DFT results

Calculations on BiLaRa$_{2}$O$_{6}$ (space group R$\bar{3}$, No. 148) with DFT-PBEsol yield a mass per unit volume of 8.61 g/cm^3.